Simulation summary

alpha-Al₂O₃ (R3̄c, rhombohedral), Br substituting for O (Br_O), defects of charge +1, no scattering by free electrons or holes, mean over crystal directions | PBEsol (partly with r2SCAN force constants) + T-matrix and Boltzmann transport (remark: the same calculation in r2SCAN missed its lab check on dopants that give free carriers; the defect's scattering is probably a little low) | κ_lat(300 K) at a defect concentration of 1×10¹⁷ cm⁻³ 36.4 W/mK | κL at 300 K with 1 × 10¹⁸ defects/cm³ 36.3 W/mK | phonon contribution to the thermal conductivity at 300 K with 1 × 10¹⁹ defects per cm³ 34.8 W/mK | phonon thermal conductivity at 300 K and a defect density of 1 × 10²⁰ cm⁻³ 26.7 W/mK | lattice part of the thermal conductivity at 300 K with 1 × 10²¹ defects per cm³ 13.4 W/mK
4H-SiC, silicon vacancies, 4H phase, silicon k position, q = +2, 1×10²⁶ defects/m³, orientation-averaged, no scattering by free electrons or holes | PBEsol (partly with r2SCAN force constants) + T-matrix and Boltzmann transport (remark: the same calculation in r2SCAN missed its lab check on dopants that give free carriers; the defect's scattering is probably a little low; the change in the bonds probably reaches beyond the atoms calculated; rough, as its electronic state depends on the k-points; a lower structure may have been missed; this charge state may not be the stable one; sensitive to a small gap between the defect's levels) | lattice thermal conductivity at 300 K with a boundary scattering length of 20 nm 20.1 W/mK | lattice thermal conductivity at 300 K with a boundary scattering length of 100 nm 36.5 W/mK | lattice thermal conductivity at 300 K with a boundary scattering length of 1000 nm 61.0 W/mK
C (Fd3̄m, cubic), substitutional S dopant (S_C), electrically neutral | HSE06 (partly with r2SCAN force constants) + T-matrix and Boltzmann transport (remark: the same calculation in r2SCAN missed its lab check; rough, as it's largely extrapolated to long waves; from a small supercell, whose images affect the defect strongly; the force constants are rough) | lattice part of the thermal conductivity at 300 K with 1 × 10²¹ defects per cm³ 164 W/mK